First-principles data

[r2SCAN+rVV10] (0001) surface of AlN, three quarters of its topmost aluminum atoms capped by OH and the remainder by H2O, following adsorption of 4.0 HCl per square nanometer, 1.00 nm² cell (remark: a rebuilt layer, which a real surface needn't reach; the polar slab has an unscreened field; the starting surface has a lower form): number of broken back bonds per cell = 9
[r2SCAN+rVV10] a rearranged form of amorphous HfO2 with F, after replacing 1.7 O per nm² by 2 F each, 1.20 nm² cell (remark: a rebuilt layer, which a real surface needn't reach; one patch of a glass that a learned potential made): number of broken back bonds per cell = 8
[r2SCAN+rVV10] clean Ta(110) surface after uptake of 4.3 Cl atoms/nm², 0.92 nm² cell: number of broken back bonds per cell = 0
[r2SCAN+rVV10] clean hexagonal La2O3(0001) after uptake of 7.5 HBr/nm², 1.20 nm² cell (remark: a rebuilt layer, which a real surface needn't reach): number of broken back bonds per cell = 28
[r2SCAN+rVV10] GaN(0001) with 75% of the surface Ga atoms terminated by NH2 and 25% by NH3, after replacement of 8.6 NH2/nm² with Br, 1.05 nm² cell (remark: a rebuilt layer, which a real surface needn't reach; the polar slab has an unscreened field): number of broken back bonds per cell = 3
[r2SCAN+rVV10] clean Rh(100) surface after uptake of 0.9 Br atoms/nm², 1.15 nm² cell (remark: its electronic state is in doubt): number of broken back bonds per cell = 0
[r2SCAN+rVV10] initially bare GaAs(110), after adsorbing 3.0 Br per nm², 1.35 nm² cell (remark: a rebuilt layer, which a real surface needn't reach): number of broken back bonds per cell = 4
[r2SCAN+rVV10] 4H-polytype SiC(000-1) with a single H on each top C atom, after it has adsorbed 2.0 H per nm², 0.98 nm² cell (remark: a rebuilt layer, which a real surface needn't reach; on the hexagonally stacked one of this polytype's two terraces): number of broken back bonds per cell = 1
[r2SCAN+rVV10] diamond(100)-(2×1), with one H on each dimer atom, after replacing 7.9 H per nm² by Br, 1.01 nm² cell: number of broken back bonds per cell = 0
[r2SCAN+rVV10] β-Si3N4(0001) (6.0 NH2/nm², 6.0 NH/nm²) after uptake of 5.3 HF/nm², 1.50 nm² cell: number of broken back bonds per cell = 0
[r2SCAN+rVV10] a rearranged form of bare C54-TiSi2(001), after adsorbing 0.6 F per nm², 1.57 nm² cell (remark: a rebuilt layer, which a real surface needn't reach): number of broken back bonds per cell = 5
[r2SCAN+rVV10] initially bare VN(100), after replacing 3.0 N per nm² by 3 Cl each, 0.67 nm² cell (remark: a rebuilt layer, which a real surface needn't reach; its electronic state is in doubt): number of broken back bonds per cell = 3
[r2SCAN+rVV10] initially bare Si0.5Ge0.5(100)-p(2×2) with buckled dimers after adsorption of 1.6 H per nm², 1.23 nm² cell (remark: one random arrangement of the alloy): number of broken back bonds per cell = 0
[r2SCAN+rVV10] m-ZrO2(001) with 7.5 bridging OH nm⁻², after F substitution of 3.7 OH nm⁻², 1.07 nm² cell: number of broken back bonds per cell = 0
[r2SCAN+rVV10] hydroxylated rutile SnO2(110), with 4.7 terminal OH and 4.7 bridging OH per nm², after replacing 7.0 OH per nm² by Br, 1.29 nm² cell (remark: sensitive to the slab's thickness): number of broken back bonds per cell = 0
[r2SCAN+rVV10] α-quartz SiO2(10-10) with 7.6 vicinal silanols per nm², after adsorbing 3.1 HCl per nm², 1.31 nm² cell: number of broken back bonds per cell = 0